Calculated properties

| formula | space group | case | functional | remark | net unpaired spin inside the atomic Voronoi polyhedron [electrons] |
|---|---|---|---|---|---|
| o-hafnium dioxide | Pca2_1, orthorhombic | Ti-for-Hf substitution complexed with a H interstitial, charge -3, spin 1, about C1 symmetry, nucleus: Ti with 7 O at 2.18 to 2.41 Å, part of the defect and with the most spin | PBEsol on HSE06 geometries | the electron may be partly the host's own | 1.486 |